| Formula | Functional | Remark | Result |
|---|---|---|---|
| a-Se-Ag-Te (15 at.% Ag and 13 at.% Te, balance Se) | r2SCAN with HSE06's shift | a learned potential made the glass | index of refraction at 1550 nm 3.788 |
| a-S-Te-Ge-Si (45 at.% Te, 5 at.% Ge and 5 at.% Si, balance S) | r2SCAN with HSE06's shift | a learned potential made the glass | index of refraction at 1550 nm 3.373 |
| amorphous Fe80B12Nb8 | r2SCAN | a learned potential made the glass | mass per unit volume 7.598 g/cm^3; average coordination number Z 12.4; avg. bond length 2.560 Å; ΔE_form 0.0792 eV/atom |
| a-SiLaON (28.1 at.% Si, 9.4 at.% La, 46.9 at.% O and 15.6 at.% N) | r2SCAN+rVV10 | a learned potential made the glass | mass per unit volume 3.757 g/cm^3; modulus of elasticity 94.6 GPa; ⟨CN_cation⟩ 4.76; avg. bond length 1.995 Å; ΔE_form -2.67 eV/atom |
| a-Se-Te-Ge (40 at.% Te and 8 at.% Ge, balance Se) | r2SCAN+rVV10 | a learned potential made the glass | mass per unit volume 4.916 g/cm^3; modulus of elasticity 15.4 GPa; average coordination number Z 2.27; avg. bond length 2.550 Å; ΔE_form 0.0335 eV/atom |
| amorphous Zr50Ti21B19Nb10 | r2SCAN | a learned potential made the glass | mass per unit volume 6.133 g/cm^3; avg. bond length 2.944 Å; ΔE_form -0.0710 eV/atom |
| a-SiAlBON (21.5 at.% Si, 8.4 at.% Al, 8.4 at.% B, 48 at.% O and 13.6 at.% N) | r2SCAN+rVV10 | a learned potential made the glass | mass per unit volume 2.423 g/cm^3; modulus of elasticity 94.4 GPa; ⟨CN_cation⟩ 3.78; avg. bond length 1.643 Å; ΔE_form -2.44 eV/atom |
| amorphous silicon potassium phosphorus oxide (K/(Si+K+P) = 0.3, P/(Si+K+P) = 0.13) | r2SCAN+rVV10 | a learned potential made the glass | mass per unit volume 2.348 g/cm^3; modulus of elasticity 39.3 GPa; ⟨CN_cation⟩ 4.93; avg. bond length 2.154 Å; ΔE_form -2.76 eV/atom |
| a-Se-Sb-Ge (30 at.% Sb and 8 at.% Ge, balance Se) | r2SCAN | a learned potential made the glass | static dielectric constant 18.7 |
| a-SiB0.314C1.314N0.229 (2.866 g/cc) | r2SCAN with HSE06's shift | a learned potential made the glass; this method failed a lab check: refractive index | index of refraction at 633 nm 2.938 |
| amorphous Si64Y28Al8 oxide | r2SCAN with HSE06's shift | a learned potential made the glass | calculated Tauc optical gap 6.43 eV; index of refraction at 633 nm 1.644 |
| amorphous hafnium lutetium oxide (Hf0.78Lu0.22O1.89) | r2SCAN with HSE06's shift | a learned potential made the glass | calculated Tauc optical gap 5.46 eV; index of refraction at 633 nm 2.051 |
| a-S-Sb-Ge-Te (28 at.% Sb, 20 at.% Ge and 5 at.% Te, balance S) | r2SCAN | a learned potential made the glass | static dielectric constant 17.3 |
| amorphous Hf90Lu10 oxynitride with 38% N | r2SCAN+rVV10 | a learned potential made the glass | mass per unit volume 9.938 g/cm^3; modulus of elasticity 159 GPa; ⟨CN_cation⟩ 5.99; avg. bond length 2.144 Å; ΔE_form -2.95 eV/atom |
| amorphous silicon barium zirconium oxide (Ba/(Si+Ba+Zr) = 0.2, Zr/(Si+Ba+Zr) = 0.06) | r2SCAN | a learned potential made the glass | static dielectric constant 7.00 |
| a-Ge-Te-In-Se (34 at.% Te, 16 at.% In and 12 at.% Se, balance Ge) | r2SCAN+rVV10 | a learned potential made the glass | mass per unit volume 5.578 g/cm^3; modulus of elasticity 33.7 GPa; average coordination number Z 3.28; avg. bond length 2.709 Å; ΔE_form -0.0896 eV/atom |
| a-Te-As-Si (21 at.% As and 15 at.% Si, balance Te) | r2SCAN with HSE06's shift | a learned potential made the glass; this method failed a lab check: Tauc gap, between like materials | calculated Tauc optical gap 0.952 eV |
| amorphous As50Ga17Te33 | r2SCAN+rVV10 | a learned potential made the glass | mass per unit volume 5.184 g/cm^3; modulus of elasticity 26.9 GPa; average coordination number Z 3.00; avg. bond length 2.579 Å; ΔE_form -0.0308 eV/atom |
| a-Si-Te-Se (33 at.% Te and 28 at.% Se, balance Si) | r2SCAN | a learned potential made the glass | static dielectric constant 8.42 |
| a-La-Sc-O (cation ratio La:Sc = 74:26) | r2SCAN+rVV10 | a learned potential made the glass | mass per unit volume 5.805 g/cm^3; modulus of elasticity 89.2 GPa; ⟨CN_cation⟩ 6.22; avg. bond length 2.376 Å; ΔE_form -3.69 eV/atom |
| a-SiZrON (31.6 at.% Si, 3.9 at.% Zr, 51.6 at.% O and 12.9 at.% N) | r2SCAN | a learned potential made the glass | static dielectric constant 6.22 |
| amorphous Si86Al9Mg5 oxide | r2SCAN | a learned potential made the glass | energy of formation per atom -2.906 eV/atom |
| amorphous zinc silicon tin oxide (Si/(Zn+Si+Sn) = 0.28, Sn/(Zn+Si+Sn) = 0.17) | r2SCAN+rVV10 | a learned potential made the glass | mass per unit volume 4.797 g/cm^3; modulus of elasticity 91.7 GPa; ⟨CN_cation⟩ 4.46; avg. bond length 1.915 Å; ΔE_form -2.08 eV/atom |
| a-S-Ga-Ge (20 at.% Ga and 18 at.% Ge, balance S) | r2SCAN with HSE06's shift | a learned potential made the glass; this method failed a lab check: Tauc gap, between like materials | calculated Tauc optical gap 2.49 eV |
| amorphous Si37Al35La28 oxide | r2SCAN+rVV10 | a learned potential made the glass | mass per unit volume 3.935 g/cm^3; modulus of elasticity 87.5 GPa; ⟨CN_cation⟩ 5.01; avg. bond length 2.038 Å; ΔE_form -3.30 eV/atom |
| a-Se-Si-Ge (33 at.% Si and 5 at.% Ge, balance Se) | r2SCAN | a learned potential made the glass | static dielectric constant 6.92 |
| a-Sb-As-Se-Te (25 at.% As, 25 at.% Se and 14 at.% Te, balance Sb) | r2SCAN+rVV10 | a learned potential made the glass | mass per unit volume 5.472 g/cm^3; modulus of elasticity 23.0 GPa; average coordination number Z 2.73; avg. bond length 2.689 Å; ΔE_form -0.0181 eV/atom |
| amorphous Fe3CoB alloy | r2SCAN | a learned potential made the glass | mass per unit volume 7.591 g/cm^3; average coordination number Z 12.3; avg. bond length 2.460 Å; ΔE_form 0.00653 eV/atom |
| amorphous silicon boron magnesium oxide (B/(Si+B+Mg) = 0.26, Mg/(Si+B+Mg) = 0.06) | r2SCAN+rVV10 | a learned potential made the glass | mass per unit volume 2.237 g/cm^3; modulus of elasticity 58.9 GPa; ⟨CN_cation⟩ 3.79; avg. bond length 1.598 Å; ΔE_form -2.85 eV/atom |
| amorphous Zn63W20Ga17 oxide | r2SCAN | a learned potential made the glass | static dielectric constant 12.9 |
| amorphous tantalum titanium lead oxide (Ti/(Ta+Ti+Pb) = 0.38, Pb/(Ta+Ti+Pb) = 0.12) | r2SCAN+rVV10 | a learned potential made the glass | mass per unit volume 6.760 g/cm^3; modulus of elasticity 93.5 GPa; ⟨CN_cation⟩ 5.80; avg. bond length 2.044 Å; ΔE_form -3.01 eV/atom |
| amorphous Si45Y35B20 oxynitride with 50% N | r2SCAN | a learned potential made the glass | static dielectric constant 11.9 |